ordered In<sub>0.5</sub>Al<sub>0.5</sub>P<sub>0.75</sub>As<sub>0.25</sub> (Cm), Sn-for-As substitution, 1 of 4 replaced by DSH (remark: doubtful) => total spin magnetic moment of the cell 0.250 Bohr magnetons, largest local spin magnetic moment μ<sub>spin</sub> 0.042 Bohr magnetons
Rb<sub>2</sub>OsO<sub>2</sub>F<sub>4</sub> (C2/m), N-for-O substitution, 1 of 8 replaced by DFT-PBEsol => total spin magnetic moment of the cell 0.990 Bohr magnetons, largest local spin magnetic moment μ<sub>spin</sub> 0.439 Bohr magnetons
CdZn<sub>5</sub>Te<sub>6</sub> (R3), Ga-for-Zn substitution (site 3 of 3), 1 of 20 replaced by hybrid DFT (HSE06) (remark: doubtful) => total spin magnetic moment of the cell 1 Bohr magnetons
ZrVPt<sub>6</sub> (P4/mmm), neutral Pt vacancy defect (next to 8 Pt and 4 Zr), 32 atoms/cell by DFT-PBEsol (remark: doubtful) => total spin magnetic moment of the cell 4.844 Bohr magnetons
Li<sub>7</sub>TaO<sub>6</sub> (R3), Ir-for-Ta substitution, 1 of 4 replaced by DFT (LDA) => total spin magnetic moment of the cell 2 Bohr magnetons, largest local spin magnetic moment μ<sub>spin</sub> 1.029 Bohr magnetons
Ba3Rh2BiO9 (P-3m1), neutral O vacancy (next to 1 Rh), 30-atom cell by optB88-vdW => total spin magnetic moment of the cell 3.999 Bohr magnetons, largest local spin magnetic moment μ<sub>spin</sub> 0.759 Bohr magnetons
ordered Mg<sub>0.75</sub>Hg<sub>0.25</sub>Se (Pmn2<sub>1</sub>), Ag-for-Hg substitution, 1 of 4 replaced by HLE16 => total spin magnetic moment of the cell 0.997 Bohr magnetons, largest local spin magnetic moment μ<sub>spin</sub> 0.196 Bohr magnetons
Ca<sub>3</sub>MgO<sub>4</sub> (Cmmm), In-for-Mg substitution, 1 of 4 replaced by r²SCAN+D3(BJ)-ATM => total spin magnetic moment of the cell 1 Bohr magnetons, largest local spin magnetic moment μ<sub>spin</sub> 0.265 Bohr magnetons
Mg<sub>3</sub>V<sub>2</sub>O<sub>8</sub> (Cmce), As-for-Mg substitution (site 1 of 2), 1 of 6 replaced by v2-sregTM => total spin magnetic moment of the cell 1 Bohr magnetons, largest local spin magnetic moment μ<sub>spin</sub> 0.453 Bohr magnetons
Ti<sub>4</sub>AlN<sub>3</sub> MAX phase, Ca-for-Ti substitution (3-fold site), Ca doping level: 12.5% by MS1 (remark: doubtful: the moment doesn't fit the electron count, so bands are partly filled on this k-mesh) => total spin magnetic moment of the cell 0.728 Bohr magnetons, largest local spin magnetic moment μ<sub>spin</sub> 0.204 Bohr magnetons
CrFeRh14 (P4/mmm), neutral Rh vacancy (site 2 of 5), 32-atom cell by r²SCAN+rVV10 (remark: doubtful) => total spin magnetic moment of the cell 8.46 Bohr magnetons
α-quartz GeO<sub>2</sub>, Ir-for-Ge substitution, 1 of 9 replaced by DFT-PBEsol => total spin magnetic moment of the cell 1 Bohr magnetons, largest local spin magnetic moment μ<sub>spin</sub> 0.438 Bohr magnetons
cubic Zr<sub>3</sub>N<sub>4</sub>, Rh-for-Zr substitution, Rh doping level: 16.7% by mBJ => total spin magnetic moment of the cell 1 Bohr magnetons, largest local spin magnetic moment μ<sub>spin</sub> 0.490 Bohr magnetons
sodalite-type Ca<sub>4</sub>Al<sub>6</sub>O<sub>13</sub>, Ti-for-Al substitution, 1 of 12 replaced by DFT (r2SCAN) => total spin magnetic moment of the cell 0.925 Bohr magnetons, largest local spin magnetic moment μ<sub>spin</sub> 0.805 Bohr magnetons
stannite-type Cu<sub>2</sub>CdSiTe<sub>4</sub>, Ga-for-Cd substitution, 1 of 4 replaced by hybrid DFT (HSE06) (remark: doubtful) => total spin magnetic moment of the cell 0.500 Bohr magnetons, largest local spin magnetic moment μ<sub>spin</sub> 0.078 Bohr magnetons
Sr<sub>2</sub>ZrGeO<sub>6</sub> (Fm-3m), In-for-Ge substitution, 1 of 4 replaced by DFT (r2SCAN) (remark: doubtful: the cell's symmetry or starting geometry may have kept it from a lower structure) => total spin magnetic moment of the cell 0.989 Bohr magnetons, largest local spin magnetic moment μ<sub>spin</sub> 0.111 Bohr magnetons